First-principles data

Q: What does r²SCAN+U give for CaMg6VO8 (calcium magnesium vanadium oxide) (space group No. 123) (at 300 K)?
A: The lattice thermal conductivity κL in the a direction is 20 W/m·K, the LTC along the b-axis is 20 W/m·K and the lattice thermal conductivity along the c axis is 18 W/m·K.

Task: estimate the r²SCAN+U result for MnFe2Sb2(PO4)6 (space group No. 148) (at 300 K).
Answer: lattice thermal conductivity κL in the a direction 1.2 W/m·K, LTC along the b-axis 1.2 W/m·K and lattice thermal conductivity along the c axis 1.2 W/m·K

Q: What does DFT-r2SCAN give for MnIn2Cr2S6 (manganese indium chromium sulfide) (space group No. 12) (at 300 K) (remark: metallic, and in good metals electrons carry most of the heat; the lattice part leaves out scattering by electrons, so may be too high)?
A: The κ_lat is 2.2 W/m·K, the isotope-pure lattice thermal conductivity (LTC) is 2.2 W/m·K, the lattice thermal conductivity at a crystallite size of 100 nm is 1.6 W/m·K, the thermal diffusivity of the lattice is 1.1 mm²/s, the isochoric heat capacity Cv is 1.97 MJ/(m³ K) and the heat-capacity-weighted anharmonic phonon linewidth as a percentage of frequency is 2.9.

Q: What does DFT-r2SCAN give for BaPbGeO4 (space group No. 19) (at 300 K)?
A: The lattice thermal conductivity κL in the a direction is 1.3 W/m·K, the LTC along the b-axis is 1.1 W/m·K and the lattice thermal conductivity along the c axis is 1.5 W/m·K.

Task: estimate the DFT-r2SCAN result for Al4GeS7 (space group No. 31) (at 300 K).
Answer: κ_lat 0.68 W/m·K, isotope-pure lattice thermal conductivity (LTC) 0.69 W/m·K, lattice thermal conductivity at a crystallite size of 100 nm 0.66 W/m·K, thermal diffusivity of the lattice 0.46 mm²/s, isochoric heat capacity Cv 1.48 MJ/(m³ K) and heat-capacity-weighted anharmonic phonon linewidth as a percentage of frequency 6.9

Q: What does DFT-r2SCAN give for GdAlO3 (gadolinium aluminum oxide) (space group No. 167) (at 600 K)?
A: The κ_lat is 3.5 W/m·K, the isotope-pure lattice thermal conductivity (LTC) is 3.5 W/m·K, the lattice thermal conductivity at a crystallite size of 100 nm is 3.2 W/m·K, the thermal diffusivity of the lattice is 0.95 mm²/s, the isochoric heat capacity Cv is 3.69 MJ/(m³ K) and the heat-capacity-weighted anharmonic phonon linewidth as a percentage of frequency is 6.7.

Q: What does DFT-r2SCAN give for BaBOF3 (space group No. 14) (at 300 K)?
A: The lattice thermal conductivity κL in the a direction is 1.5 W/m·K, the LTC along the b-axis is 1.1 W/m·K and the lattice thermal conductivity along the c axis is 3.5 W/m·K.

Q: What does r²SCAN+rVV10 give for BiAlS3 (space group P21/c) (at 300 K)?
A: The κ_lat is 1.8 W/m·K, the isotope-pure lattice thermal conductivity (LTC) is 1.8 W/m·K, the lattice thermal conductivity at a crystallite size of 100 nm is 1.2 W/m·K, the thermal diffusivity of the lattice is 1.1 mm²/s, the isochoric heat capacity Cv is 1.57 MJ/(m³ K) and the heat-capacity-weighted anharmonic phonon linewidth as a percentage of frequency is 2.6.

Q: What does DFT-r2SCAN give for CaSnB2S6 (space group No. 148) (at 600 K)?
A: The lattice thermal conductivity κL in the a direction is 1.4 W/m·K, the LTC along the b-axis is 1.4 W/m·K and the lattice thermal conductivity along the c axis is 1.0 W/m·K.

Task: estimate the DFT-r2SCAN result for Ca2PbSi3O9 (space group P-1) (at 300 K).
Answer: κ_lat 1.9 W/m·K, isotope-pure lattice thermal conductivity (LTC) 1.9 W/m·K, lattice thermal conductivity at a crystallite size of 100 nm 1.5 W/m·K, thermal diffusivity of the lattice 0.86 mm²/s, isochoric heat capacity Cv 2.18 MJ/(m³ K) and heat-capacity-weighted anharmonic phonon linewidth as a percentage of frequency 2.4

Task: estimate the DFT-r2SCAN result for ZnGeO3 (space group Pnma) (at 300 K).
Answer: lattice thermal conductivity κL in the a direction 6.9 W/m·K, LTC along the b-axis 7.1 W/m·K and lattice thermal conductivity along the c axis 6.6 W/m·K

Q: What does DFT-r2SCAN give for Ag2Ga2Se3S (space group No. 5) (at 300 K)?
A: The lattice thermal conductivity κL in the a direction is 0.61 W/m·K, the LTC along the b-axis is 0.63 W/m·K and the lattice thermal conductivity along the c axis is 0.55 W/m·K.

Task: estimate the DFT-r2SCAN result for SrCa3Si2 (strontium calcium silicide) (space group No. 26) (at 300 K).
Answer: lattice thermal conductivity κL in the a direction 1.8 W/m·K, LTC along the b-axis 1.6 W/m·K and lattice thermal conductivity along the c axis 1.7 W/m·K

Q: What does DFT-r2SCAN give for BaCu2F8 (space group C2) (at 300 K)?
A: The lattice thermal conductivity κL in the a direction is 0.82 W/m·K, the LTC along the b-axis is 0.64 W/m·K and the lattice thermal conductivity along the c axis is 0.77 W/m·K.

Task: estimate the DFT-r2SCAN result for Na2Tm2B2TeO10 (space group No. 14) (at 300 K).
Answer: lattice thermal conductivity κL in the a direction 3.0 W/m·K, LTC along the b-axis 3.1 W/m·K and lattice thermal conductivity along the c axis 4.6 W/m·K

Task: estimate the DFT-r2SCAN result for tetragonal garnet CaGeO3 (at 600 K).
Answer: κ_lat 2.8 W/m·K, isotope-pure lattice thermal conductivity (LTC) 2.8 W/m·K, lattice thermal conductivity at a crystallite size of 100 nm 2.4 W/m·K, thermal diffusivity of the lattice 0.89 mm²/s, isochoric heat capacity Cv 3.14 MJ/(m³ K) and heat-capacity-weighted anharmonic phonon linewidth as a percentage of frequency 3.3